DFT results

hcp Ru (space group P6_3/mmc), (10-10) biaxial strain, ε = +2.25%
functional: DFT (LDA)
density of states within about 0.2 eV of the Fermi level: 0.861 states/eV per atom
mean Fermi velocity: 6.186 10⁵ m/s

orthorhombic MoPd2Co3Si3 (space group Amm2)
functional: WC
remark: doubtful: it includes the strain energy of another functional's geometry
formation energy: -0.50 eV per atom

hexagonal TaNbCo6 (space group P-6m2)
functional: DFT-PBEsol
volume: 11.6 Å³ per atom

monoclinic GaAlN2 (space group Cm), +2% (100) biaxial strain, out-of-plane dimension fixed
functional: DFT-PBEsol
energy relative to the unstrained cell: 11.91 meV/atom
mean in-plane stress, positive in tension: 8.565 GPa

tetragonal Cu2Sb (space group P4/nmm), (001) biaxial strain, ε = -0.75%
functional: WC
density of states within about 0.2 eV of the Fermi level: 0.320 states/eV per atom

monoclinic MgCd3Zn3O7 (space group Cm), uniaxial strain ∥ [001]: +1.6%
functional: DFT-PBE
volume: 14.2 Å³ per atom

In2TeSe (space group Cm), Cm order with 56% unlike pairs
functional: PBE+D3(BJ)
energy relative to the Cm order with 48% unlike pairs: -2.035 meV/atom

monoclinic HfTiO4 (space group P2_1/m)
functional: DFT-PBE
mean distance from the Ti site to its 4 nearest neighbours: 1.915 Å

WMoS2Se2, nanosheet, both in-plane lattice constants changed by +0.8%
functional: Stillinger-Weber (force field)
energy relative to the unstrained cell: 1.656 meV/atom
mean in-plane stress, positive in tension: 1.090 N/m

monoclinic Au5Ag (space group P2/m), +2.4% (001) biaxial strain, out-of-plane dimension fixed
functional: DFT-PBEsol
density of states within about 0.2 eV of the Fermi level: 0.255 states/eV per atom
mean in-plane stress, positive in tension: 8.298 GPa

monoclinic Ge2Bi2Te5 (space group Cm), uniaxial strain ∥ [010]: -3%, transverse dimensions constant
functional: DFT-PBEsol
energy relative to the unstrained cell: 12.33 meV/atom
uniaxial stress, positive in tension: -4.313 GPa

orthorhombic MoPtNi (space group Imm2), uniaxial strain ∥ [001]: +2%
functional: DFT-PBEsol
calculated band gap: 0.00 eV

tetragonal Ti2Ga2SnGe (space group P4mm)
functional: DFT-PBEsol
formation energy: -0.37 eV per atom

ZrNCl, nanosheet, in-plane uniaxial ε = -1.5%, ⊥ shortest lattice translation
functional: DFT (LDA)
ionization energy: 6.91 eV

tetragonal NbWO5 (space group I4mm), at 2 GPa
functional: DFT-PBE
calculated band gap: 0.00 eV

monoclinic Ga2AlBN4 (space group Pm), (001) biaxial strain, ε = -3%
functional: GW (G0W0@PBE)
calculated smallest direct gap: 3.356 eV

monoclinic InAlS3 (space group Cm)
functional: HSE06@PBE
calculated smallest direct gap: 2.608 eV

trigonal Cd2SeTe (space group P3m1)
functional: DFT-PBEsol
lowest optical phonon at the zone centre (negative if imaginary): 31.17 cm⁻¹

orthorhombic SrZn2Si2 (space group Imm2)
functional: DFT-PBE
formation energy: -0.23 eV per atom

TiReS4 (space group P-6m2)
functional: DFT (LDA)
volume: 16.9 Å³ per atom

tetragonal Fe6PtPd (space group P4/mmm), +3.6% shear deformation between [100] and [001]
functional: EAM (force field)
energy relative to the unstrained cell: 4.129 meV/atom
shear stress: 3.000 GPa

SnSi5 (space group P3m1), -1.2% biaxial strain in the (0001) plane
functional: DFT (LDA)
remark: without LO-TO splitting
highest zone-center phonon: 496 cm⁻¹

trigonal InGa2As3 (space group P3m1)
functional: DFT-PBE
volume: 25.7 Å³ per atom

GeSi5N8 (space group Pm), -3% biaxial strain in the (010) plane, other dimensions held
functional: DFT-PBEsol
calculated band gap: 3.84 eV